formula; case; theory; remark; result
O on As's site near the interface of Al2O3 on As-terminated In0.5Ga0.5As(001); 7.3 Å into the In0.5Ga0.5As from interface 1, the upper As-terminated (001) face of In0.5Ga0.5As against Al2O3, at a site bonded to 2 Ga + 2 In; TASK; "one site in one model; a metastable level in HSE06; the same calculation in HSE06 missed its lab check"; "Et − Ev (+1/0), In0.5Ga0.5As 0.80 eV; Et − Ev (0/-1), In0.5Ga0.5As 0.15 eV"
In vacancy in the interfacial region of pseudomorphic In0.5Ga0.5As on InP(001); 0.8 angstroms inside the InP from interface 1, at a site with 2 As and 2 P bonds; TASK; "one site in one model; the same calculation in HSE06 missed its lab check"; Et − Ev (-2/-3), In0.5Ga0.5As 0.56 eV